{"compound": "NiRhPt2", "space_group": "P4/mmm", "method": "DFT-r2SCAN", "remark": "metallic, and in good metals electrons carry most of the heat", "Pugh's ductility index (B/G)": 2.30, "longitudinal speed of sound [km/s]": 4.83, "transverse elastic wave velocity vt [km/s]": 2.53, "average speed of sound [km/s]": 2.83, "ΘD [K]": 350, "amorphous limit of the lattice thermal conductivity [W m⁻¹ K⁻¹]": 0.95}